Calculated properties

TPSS run on LaBiO2I2, arsenic dopant on a bismuth site in a sheet, 1 out of 4 (remark: doubtful) finished: ionization potential = 6.49 eV
DFT (PBE) run on KMgAs (P63mc), (11-20) surface, 8.9 Å film (remark: doubtful: it includes the strain energy of another functional's geometry) finished: surface energy = 0.34 J/m²